DFT results

* a Si dangling bond (backed by one Ge, one O and one Si) with added O near the interface of HfO2/SiO2 on Si0.75Ge0.25(001) strained to Si, 0.6 Å into the Si0.75Ge0.25 from interface 1, the upper (001) face of Si0.75Ge0.25 against SiO2: TASK (remark: one site in one model; a lower structure may be missing; the passivant also bonds to other atoms; the defect moves or rebonds away from this site; the same calculation in HSE06 missed its lab check) (+1/-1) charge transition level above the VBM of Si0.75Ge0.25 0.07 eV
* reaction AlH(CH3)2Br* + TiBr3* → Al(CH3)2Br* + TiHBr3* on the Al-terminated Al3Ti(110) surface: harmonic transition-state theory on rev-vdW-DF2 (remark: this method missed its lab check on barriers; an adsorbate has partly split; the path may rise further; only an estimate, as no saddle converged; further bonds break past the saddle) log10 kb (s⁻¹ per site, unit coverages) at 300 °C 5.5
* one Ne atom on free-standing monolayer h-BN with a six-atom hole (one ring) whose 6 rim atoms each carry one H: RPBE-D3(0) on r²SCAN+rVV10 geometries (remark: r2SCAN+rVV10 missed its lab check on the few such cases measured) physical adsorption energy (negative = energetically favorable) -0.043 eV
* dissociation of adsorbed CH2CH into adsorbed CH2 and CH on Ni/Si-terminated NiSi(010) (lattice parameters b < a < c): optB88-vdW//rev-vdW-DF2 (remark: the same calculation in rev-vdW-DF2 missed its lab check; the surface itself rearranges; the barrier may be too low, as DFT didn't follow the whole path) ETS − EIS, with the adsorbed reactant as initial state 1.38 eV
* amorphous 5:1:6 indium-gallium-zinc oxide, Ga atom (bonded to 5 O; 3.78 Å from the defect) at an O vacancy (charge 0; the missing O was bonded to 3 In and 1 Zn; nearest metals In at 1.5 Å, Zn at 1.8 Å, In at 2.3 Å, In at 2.9 Å and Zn at 3.3 Å): LAK on r²SCAN geometries (remark: such values missed their lab check; a learned potential made the glass) quadrupole interaction constant C_Q of the ⁷¹Ga nucleus -5.2 MHz
* PdBi (space group P6_3/mmc): PBEsol + Boltzmann transport (remark: the same calculation in r2SCAN missed its lab check) a-axis phonon-limited resistivity at 295 K 10.3 micro-ohm cm, phonon-limited electrical resistivity along c at 295 K 13.2 micro-ohm cm, direction-averaged phonon-limited resistivity at 295 K 11.1 micro-ohm cm
* bare W(110), reaction Ru(EtCp)2 → Ru(EtCp)* + EtCp* (Ru(EtCp)2 = bis(ethylcyclopentadienyl)ruthenium) at a full inhibitor layer of butanethiol (bound by BuSH → C4H9* + S* + ½ H2; 2.7 per nm²), 1.48 nm² cell, gas at 10 Pa: transition-state theory on optB88-vdW//r²SCAN+rVV10 (remark: not checked against measurements; a structure isn't fully relaxed; from a constrained structure, not a true saddle; the final products' energy is unknown; the inhibitors move aside, over an unknown barrier; with estimated vibrations) log10(r_net / s⁻¹) per site at 150 °C, competing reactions neglected -37.0, log10(r_net / s⁻¹) per site at 250 °C, competing reactions neglected -30.3, log10(r_net / s⁻¹) per site at 350 °C, competing reactions neglected -25.7
* pristine rutile TiO2(110) after adsorption of 2.6 HCl/nm², surface area of 1.15 nm² per cell: r²SCAN+rVV10 (remark: from a provisional projection; sensitive to the slab's thickness) initial-state average ICOHP of the back bonds to Ti left unbroken, for surface O that gains 1 added H neighbours -6.06 eV, ICOHP_avg,after of retained O–Ti back bonds for surface O coordinated by 1 added H -3.69 eV